crystal, system, theory, oxygen-hydrogen distance in the activated complex (bond being broken) [angstrom], modulus of the imaginary harmonic frequency of the transition structure on a rigid slab [cm⁻¹], net QTAIM charge on the adsorbate in the transition state [e], ZPE correction to the forward barrier [eV]
H2O2(a) → OOH(a) + H(a) on the Rh(111) surface with a preadsorbed oxygen density of 11.9 atoms/nm², 1.01 nm² of surface per periodic cell, rev-vdW-DF2, 1.51, 891, -0.12, -0.21